Calculated properties

* elementary step Si3H8(ads) + Cl(ads) → SiH3SiH2SiH2(ads) + HCl(ads) on the Si-terminated (10-12) surface of NbSi2: harmonic transition-state theory on optB88-vdW//rev-vdW-DF2 (remark: the same calculation in rev-vdW-DF2 missed its lab check on barriers; a lower path, on which other bonds change too, may exist) 200 °C forward rate constant per site at unit coverages, log10(k/s⁻¹) -3.7, 300 °C forward rate constant per site at unit coverages, log10(k/s⁻¹) -0.4, 400 °C forward rate constant per site at unit coverages, log10(k/s⁻¹) 1.8, lg(k_rev/s⁻¹) at 300 °C, site-normalised, unit coverages 4.5
* the reaction Rh(acac)3* → Rh(acac)2* + acac* on Rh(111) precovered with 7.6 H per nm², 1.57 nm² cell, acac: acetylacetonate: harmonic transition-state theory on rev-vdW-DF2 (remark: this method missed its lab check on clean surfaces' barriers; no saddle, and the path may rise further; may be too fast, as any rise to the separated fragments isn't counted) base-10 logarithm of the forward reaction rate constant in s⁻¹ at 200 °C 0.1, base-10 logarithm of the forward reaction rate constant in s⁻¹ at 300 °C 2.5, base-10 logarithm of the forward reaction rate constant in s⁻¹ at 400 °C 4.1